Compound  Symmetry  System  Method  Mean atomic volume [Å³ per atom]
tetragonal NiAgIn$_{4}$  P4/mmm  -  SevenNet-0 (machine-learned potential)  23
tetragonal CaCd$_{2}$Ag$_{2}$  I4/mmm  -  MS-B86bl  24
rhombohedral LaPtNiZn  R3m  -  DFT (r2SCAN)  20
tetragonal BeZnS$_{2}$  P$\bar{4}$m2  at 3 GPa  SCAN  16
monoclinic MoTlOCl$_{4}$  C2  -0.75% biaxial strain in the (100) plane  r²SCAN+rVV10  23
cubic SrMgAgBi  F$\bar{4}$3m  -  SCAN  27
hexagonal TiAs  P6$_{3}$/mmc  +3% uniaxial strain along [11-20]  DFT (r2SCAN)  18
In3GaP3As  Amm2  -  OFR2  25
cubic GeSi$_{5}$N$_{8}$  F$\bar{4}$3m  +0.8% uniaxial strain along [111]  DFT-PBEsol  9
hexagonal TaNi$_{6}$Ga  P$\bar{6}$m2  -  SCAN+rVV10  11
orthorhombic KLiCu$_{2}$Br$_{4}$  I222  -  DFT-PBEsol  26
SrZn2Cl4F2  C2/m  -  DFT (r2SCAN)  21
hexagonal Fe$_{6}$SiGe$_{2}$  P$\bar{6}$2m  -  MACE-MPA-0 (machine-learned potential)  12
trigonal In$_{2}$Ga$_{2}$S$_{3}$Se  P3m1  at 3 GPa  optB88-vdW  24
rhombohedral Al$_{5}$N$_{2}$P$_{2}$Sb  R3m  +0.75% uniaxial strain along [11-20]  DFT (r2SCAN)  17
monoclinic AgAuS  P2$_{1}$/m  -1% biaxial strain in the (100) plane  r²SCAN+D3(BJ)  22
orthorhombic Al$_{6}$NP$_{5}$  Pmm2  -  PET-OMat-S (machine-learned potential)  19
trigonal Ga$_{2}$AlN$_{3}$  P3m1  at 5 GPa  DFT-PBEsol  11
rhombohedral Ca$_{2}$Au$_{3}$Si  R$\bar{3}$m  -  DFT-PBEsol  20
rhombohedral BeZn$_{4}$Se$_{5}$  R3m  -  DFT (r2SCAN)  22
orthorhombic Au$_{3}$Cu$_{5}$  Cmmm  -  PET-MAD-S 1.6 (machine-learned potential)  14
monoclinic K4H4TeSSe2  Cm  -  optPBE-vdW  27
rhombohedral YHBrI  R3m  -  HSE06+D3(BJ)  23
tetragonal AgIn$_{2}$AsSe$_{2}$  I$\bar{4}$m2  -  DFT-PBEsol  28